First-principles data

Within r2SCAN meta-GGA, the (201) surface of SnPdRh in Pnma, No. 62 is found to have an E_surf of 1.4 J/m².

Within r2SCAN meta-GGA, the (10-1) surface of ZnCoLa3 in P2_1/m, No. 11 is found to have an E_surf of 0.8 J/m².

Within r2SCAN meta-GGA, the (101) surface of Zr5HfN5 in C2/m, No. 12 is found to have an E_surf of 1.6 J/m².

Within r2SCAN meta-GGA, the (001) surface of ZnCaSr in P4/nmm, No. 129 is found to have an E_surf of 0.4 J/m².

Within r2SCAN meta-GGA, the (411) surface of Sc4Ge3 in I-43d, No. 220 is found to have an E_surf of 1.6 J/m².

Within r2SCAN meta-GGA, the (312) surface of FeSn2 in I4/mcm is found to have an E_surf of 0.9 J/m².

Within r²SCAN+rVV10, the (100) surface of ThNdSb2 in I4_1/amd, No. 141 is found to have an E_surf of 0.8 J/m².

The (101) surface of Ag2KSbS4 in I-42m, No. 121 was studied in r²SCAN+rVV10, where its E_surf equals 0.3 J/m².

The (100) surface of Cd2HgS3 in Imm2, No. 44 was studied in r2SCAN meta-GGA, where its E_surf equals 0.4 J/m².

Within r2SCAN meta-GGA, the (111) surface of BiN9 in P-1, No. 2 is found to have an E_surf of 0.2 J/m².

The (010) surface of Hg2ZnTe3 in Imm2 was studied in r²SCAN+rVV10, where its E_surf equals 0.3 J/m².

Within r²SCAN+U, the (100) surface of MnO2 in I4/m, No. 87 is found to have an E_surf of 1.0 J/m².

Within r2SCAN meta-GGA, the (131) surface of KHo2CuSe4 in Cmcm is found to have an E_surf of 0.6 J/m².

Within r2SCAN meta-GGA, the (001) surface of FeMn3 in P4/mmm, No. 123 is found to have an E_surf of 2.0 J/m².

Within r²SCAN+rVV10, the (111) surface of Ba2SrSb2 in P21/c (remark: may be polar) is found to have an E_surf of 0.6 J/m².

The (110) surface of chalcopyrite InAuTe2 was studied in r2SCAN meta-GGA, where its E_surf equals 0.2 J/m².

Within r2SCAN meta-GGA, the (111) surface of MnZnCu2Te4 in I-42m, No. 121 is found to have an E_surf of 0.3 J/m².

Within r²SCAN+rVV10, the (211) surface of HgRb2AsI6 in Fm-3m, No. 225 is found to have an E_surf of 0.2 J/m².

The (130) surface of Sc4GeSe2 in Cmcm, No. 63 was studied in r2SCAN meta-GGA, where its E_surf equals 0.8 J/m².

Within r2SCAN meta-GGA, the (100) surface of LaNiC2 in Amm2 (no spin) is found to have an E_surf of 1.6 J/m².

The (0001) surface of Sr3WN3 in P63/m was studied in r2SCAN meta-GGA, where its E_surf equals 0.7 J/m².

Within r²SCAN+rVV10, the (110) surface of ordered CdTe0.5Se0.5 in P-4m2, No. 115 is found to have an E_surf of 0.5 J/m².

Within r²SCAN+rVV10, the (032) surface of Tl3BSe2S in P2_1/m, No. 11 is found to have an E_surf of 0.3 J/m².

Within r²SCAN+rVV10, the (110) surface of Ac2CaGe2 in P4/mbm, No. 127 is found to have an E_surf of 1.1 J/m².